HISS gives Y2PdGa [P4/mmm] a mean density of states in a window of roughly ±0.2 eV centred on E_F of 0.433 states/eV per atom and a ⟨v_F⟩ of 5.346 10⁵ m/s.
r²SCAN+rVV10 gives Sn5S2Se2Te [R3m] (ε_biax = +1.2% in the (10-10) plane) a theoretical min. direct gap of 0.240 eV.
PBEsol gives Al6N4PAs [P3m1] a theoretical electronic band gap of 0.00 eV.
WC predicts that LaMgZn2Al2 [P-3m1] has an E_form of -0.30 eV per atom.